Computed values

Task: estimate the transition-state theory on rev-vdW-DF2//r2SCAN+rVV10 result for the reaction [C6H6N]H* + Ru(EtCp)2 → [C6H6N]Ru(EtCp)* + EtCpH (Ru(EtCp)2 = bis(ethylcyclopentadienyl)ruthenium) at a full inhibitor layer of aniline (bound by aniline → aniline*; 3.3 per nm²), less one molecule per cell, on amorphous HfO2 with 6.7 F per nm² (1.19 nm² cell, gas at 10 Pa) (remark: not checked against measurements; one patch of a glass that a learned potential made; other bonds change too; the slab has a lower form; with estimated vibrations).
Answer: Arrhenius activation energy of the gaseous product's desorption step, 250 °C 0.81 eV and log10 k in s⁻¹ for the product desorption step at 250 °C 10.5

Task: estimate the RPBE//r2SCAN+rVV10 result for the reaction C6H9* + H2O → BuCCH + OH* at a full inhibitor layer of 1-hexyne (bound by BuCCH → C6H9* + ½ H2; 6.1 per nm²) on bare Cu(111) (1.48 nm² cell) (remark: r2SCAN+rVV10 missed its lab check on layers' densities and losses).
Answer: TS energy relative to separated reactants 1.92 eV and reaction energy to the adsorbed products, relative to the separated reactants 1.43 eV

Task: estimate the rev-vdW-DF2//r2SCAN+rVV10 result for the reaction Ru(chd)(CO)2* + H2 → RuH(CO)2(chd·H)* (and then RuC8H10O2 leaves to the gas) on TiN(111), with a full layer of O in the places of the next N, and H on one O in three, carrying the product of Ru(chd)(CO)3 → Ru(chd)(CO)2* + CO (cell footprint 0.93 nm²) (remark: not checked against measurements).
Answer: reaction energy to the adsorbed products, relative to the separated reactants -0.41 eV, E(separated products) − E(separated reactants) 0.42 eV and energy required to desorb the gaseous product 0.83 eV

Q: What does r2SCAN+rVV10 give for the reaction [C8H17S]* + Ru(EtCp)2 → EtCp* + [C8H17S]Ru(EtCp) (Ru(EtCp)2 = bis(ethylcyclopentadienyl)ruthenium) at a full inhibitor layer of 1-octanethiol (bound by OctSH → C8H17S* + ½ H2; 5.7 per nm²), less one molecule per cell, on bare Ru(0001) (1.57 nm² cell) (remark: not checked against measurements; the reference layer relaxed to a lower form)?
A: The reaction energy to the adsorbed products, relative to the separated reactants is 1.42 eV and the E(separated products) − E(separated reactants) is 2.89 eV.